First-principles data

DFT-PBE predicts that ordered In0.5Al0.5Sb in R3m has an a-axis lattice constant of 4.545 angstrom, a length of lattice vector c of 22.28 angstrom, a volumetric mass density of 4.816 g/cm^3, a mean nearest-neighbour distance of 2.740 angstrom and a closest atom–atom distance of 2.692 angstrom.

DFT-PBE gives substitutional Ti on the Mo site in chromium tungsten molybdenum nitride Cr2WMoN4 in P3m1 (1 of 4 replaced) an a-axis lattice constant of 2.798 angstrom, a length of lattice vector c of 10.85 angstrom, an average distance from the impurity site to the 6 nearest atoms of 2.188 angstrom and a volume change per atom of -0.294 %.

DFT-PBE predicts that substitutional Zr on the Ta site (next to 2 As and 4 P) in ordered TaAs0.5P0.5 in Imm2 (1 of 18 replaced) has an a-axis lattice constant of 3.387 angstrom, a lattice constant b of 3.425 angstrom, a length of lattice vector c of 11.63 angstrom, an average distance from the impurity site to the 6 nearest atoms of 2.631 angstrom and a volume change per atom of 0.830 %.

DFT-PBEsol predicts that ordered Ge0.4Si0.6 in Cm has an a-axis lattice constant of 12.97 angstrom, a lattice constant b of 3.914 angstrom, a length of lattice vector c of 9.579 angstrom, a volumetric mass density of 3.601 g/cm^3, a mean nearest-neighbour distance of 2.375 angstrom and a conventional unit-cell parameter β of 119.5 degrees.